When the (11-20) surface of BAlN2 in P3m1 (4.3 Å film) is calculated with HSE06 hybrid DFT, the E_vac − E_VBM is 5.71 eV.
When Al₂Ga₃ScN₆ in Cm is calculated with DFT (PBEsol), the εs is 10.6.